First-principles data

crystal, symmetry, system, functional, remark, result, lab value
AlIn3O6, R3, +1% biaxial strain in the (11-20) plane, r2SCAN, doubtful, hole effective mass mh* harmonically averaged over directions 2.459 m0, -
Al2Ga3InN6, Cm, -, LDA, doubtful, hole effective mass mh* harmonically averaged over directions 0.619 m0, -
AlGaInP3, P3m1, -, PBEsol, -, hole effective mass mh* harmonically averaged over directions 0.235 m0; G_VRH 42.07 GPa; VRH-averaged elastic modulus E 107.0 GPa; second-order elastic constant C11 140.0 GPa; second-order elastic constant C12 48.67 GPa, -
Al2N5Sc2Y, R3m, at 3 GPa, PBE, -, hole effective mass mh* harmonically averaged over directions 0.436 m0, -
SnSi3C4, Amm2, +1.6% uniaxial strain along [100], LDA, -, hole effective mass mh* harmonically averaged over directions 0.463 m0, -
BaO6PbSrTi, Pmm2, "+2.4% biaxial strain in the (001) plane, other dimensions held", TPSS, doubtful, hole effective mass mh* harmonically averaged over directions 1.248 m0, -
Al3As2P, Cm, -, r2SCAN, -, hole effective mass mh* harmonically averaged over directions 0.298 m0, -
O4SiZr, P4/nbm, -, LDA, doubtful, hole effective mass mh* harmonically averaged over directions 1.865 m0, -
AlInO3, R3c, -, AM05, -, hole effective mass mh* harmonically averaged over directions 2.776 m0, -
GeO2Zn, P3m1, -, LDA, doubtful, hole effective mass mh* harmonically averaged over directions 0.643 m0, -
GeSi, I-4m2, -2.4% biaxial strain in the (001) plane, PBE, -, hole effective mass mh* harmonically averaged over directions 0.133 m0; energy relative to the unstrained structure 11.67 meV per atom; average in-plane stress (tensile positive) -3.570 GPa, -
GeO6Si2, C222, -, mBJ, doubtful, hole effective mass mh* harmonically averaged over directions 4.211 m0, -
Se3Te2Zn5, Imm2, -1% uniaxial strain along [001], r2SCAN, -, hole effective mass mh* harmonically averaged over directions 0.407 m0; energy relative to the unstrained structure 0.410 meV per atom; longitudinal stress in uniaxial tension (+) or compression (−) -0.491 GPa, -
Al2SeTe, R3m, -, PBE+D3(BJ), -, hole effective mass mh* harmonically averaged over directions 0.328 m0, -
Bi4Pb7Se13, C2/m, +1% uniaxial strain along [100], LDA, -, hole effective mass mh* harmonically averaged over directions 1.783 m0; energy relative to the unstrained structure 0.389 meV per atom; longitudinal stress in uniaxial tension (+) or compression (−) 0.457 GPa, -
3C-SiC, F-43m, -, SCAN, -, hole effective mass mh* harmonically averaged over directions 0.473 m0, hole mass 0.45 m_e (3C)